Pt2Nb4N3 [R-3m] was studied in r²SCAN, where its D_calc equals 11.81 g/cm^3, its E_coh equals 6.72 eV atom⁻¹ and its density of states at the Fermi level equals 0.552 per eV per atom.